With PBEsol ΔSCF on r²SCAN+rVV10 geometries, we obtain for a surface Hf atom (bonded to 5 O and N, and to F of the adsorbate; 1.1 Å below the adsorbate-free surface's top heavy atom; Hf-O 2.02 to 2.31 Å, Hf-N 2.23 Å, Hf-adsorbate F 2.01 Å) beside reacted ClF3 (split into ClF (with no bond to the surface) and 2 × F (on Hf)) on aminated monoclinic HfO₂(001) slab with 3.8 NH₂ and 3.8 OH per nm², both in bridge sites (at a coverage of 0.95/nm²) (remark: its lab check passed, but had no case like this; the surface is metastable, as it has a lower form; other products may be lower; less sure for a transition metal in a compound) an E_B(Hf 4f7/2) − E_B(substrate Hf 4f7/2) of -0.11 eV.